DFT results

Crystal; Case; Theory; Remark; Si 2p BE shift (zero at the mean line inside defect-free Si) [eV]
atomistic model 3 of SiO₂ on the (001) surface of silicon; "Si atom (bonded to 4 Si at 2.35 to 2.48 Å; 2.2 Å from the defect's centre; 7.6 Å into the Si from the interface) at a Si vacancy (charge -1; spin moment 1 μB; 8.8 Å into the Si from the interface) in a stack"; r2SCAN ΔSCF on HSE06 geometries; "atoms' shifts narrowly missed their lab check; one small model of the interface; the mean of any spin-split line; atoms move off their sites; the frozen core made Si's shifts 12% too large in test molecules"; -0.48